DFT results

compound	system	functional	remark	ΔE_TS relative to the clean surface (gas-phase reference for both) [eV]
the reaction N2H4* → 2 NH2* on Ru(0001) precovered with 1.9 acac per nm²	1.59 nm² cell, acac: acetylacetonate	RPBE//rev-vdW-DF2	the clean surface's cell may differ in width	-0.04